Task: estimate the r2SCAN meta-GGA result for HfK2S3 [Pnma, no. 62].
Answer: net magnetization 0.00 Bohr magnetons per atom